Computed values

formula & symmetry & measured & theory & remark & formation energy [eV atom⁻¹] \\
\hline
LaLuMg$_{3}$Sc & I4/mmm, No. 139 & - & hybrid DFT (HSE06) & - & -0.08 \\
KLiTe & P$\bar{6}$m2, No. 187 & - & PET-MAD-S 1.6+D3(BJ) (machine-learned potential) & - & -1.24 \\
AlAs$_{3}$B$_{3}$N & Pm, No. 6 & - & SCAN & doubtful: it includes the strain energy of another functional's geometry & 0.18 \\
CaIr$_{2}$Y & P4/mmm, No. 123 & - & RPA@r2SCAN & - & -0.45 \\
Be$_{2}$HgPbTe$_{4}$ & P3m1, No. 156 & - & DFT-PBEsol & - & -0.15 \\
Ca$_{4}$Ga$_{5}$InSi$_{2}$ & Imm2, No. 44 & - & optB86b-vdW & doubtful: it includes the strain energy of another functional's geometry & -0.45 \\
AsSc$_{2}$ & P4/nmm, No. 129 & - & r2SCAN+rVV10 & - & -1.13 \\
Ag$_{3}$Au$_{2}$Ca & Imm2, No. 44 & - & DFT-PBEsol & - & -0.30 \\
Ir$_{2}$RuW & Ama2, No. 40 & - & SevenNet-l3i5 (machine-learned potential) & - & -0.29 \\
Ni$_{2}$YZn & R$\bar{3}$m, No. 166 & - & SevenNet-l3i5 (machine-learned potential) & - & -0.40 \\
Hf$_{2}$N$_{3}$Nb & Immm, No. 71 & - & DFT (r2SCAN) & - & -1.66 \\
LiScSe$_{2}$ & P$\bar{3}$m1, No. 164 & - & PET-OMAD-S (machine-learned potential) & - & -1.61 \\
AsLaZr & P4/nmm, No. 129 & - & DFT-PBEsol & - & -1.02 \\
CNNb$_{3}$O & Imm2, No. 44 & - & optPBE-vdW & - & -1.28 \\
Al$_{4}$AsP$_{2}$Sb & Pmm2, No. 25 & - & PBEsol+D3(BJ)-ATM+SOC & - & -0.32 \\
Cl$_{4}$PoTe$_{3}$ & Cm, No. 8 & - & optPBE-vdW & - & -0.51 \\
CdCl$_{6}$Nb$_{2}$ & C2/m, No. 12 & - & r2SCAN+D3(BJ) & - & -1.37 \\
BiF$_{3}$ & Cmcm, No. 63 & BiF3 (phase not stated): formation enthalpy -887 kJ/mol (298 K) & PET-MAD-S 1.6 (machine-learned potential) & - & -2.63 \\
SrGaP & P4/nmm & - & hybrid DFT (HSE06) & - & -0.74 \\
SrMg6InGa & P4mm & - & PBEsol+D3(BJ) & - & -0.18 \\
CoPtAl2 & P21 & - & DFT-PBEsol & - & -0.72 \\
AlIn$_{3}$N$_{3}$P & P3m1, No. 156 & - & DFT (LDA) & - & -0.45 \\
Hg$_{3}$La$_{2}$Si$_{2}$Zn$_{3}$ & C2, No. 5 & - & DFT-PBEsol & - & -0.44 \\
Ga$_{5}$N$_{2}$Sb$_{3}$ & Imm2, No. 44 & - & SOGGA & - & -0.11 \\
PtPbF6 & R-3 & - & N12 & doubtful: it includes the strain energy of another functional's geometry & -1.84 \\
Cu$_{4}$Ga$_{2}$Y & I4/mmm, No. 139 & - & WC & doubtful: it includes the strain energy of another functional's geometry & -0.28 \\
Ge$_{2}$SSe & I$\bar{4}$2d, No. 122 & - & r2SCAN+rVV10 & - & 0.10 \\
As$_{2}$InNaO$_{7}$ & C2, No. 5 & - & mBEEF & - & -1.72 \\
Br$_{5}$In$_{3}$Na$_{2}$ & C2/m, No. 12 & - & PET-MAD-S 1.6 (machine-learned potential) & - & -1.23 \\
Al$_{2}$Co$_{3}$Ge & Cmmm, No. 65 & - & r2SCAN+rVV10 & - & -0.38 \\
Mg$_{3}$PbSeTe$_{3}$ & Pmm2, No. 25 & - & DFT (LDA) & - & -0.67 \\
Al$_{4}$N$_{2}$PSb & P$\bar{4}$m2, No. 115 & - & r2SCAN-L & - & -0.62 \\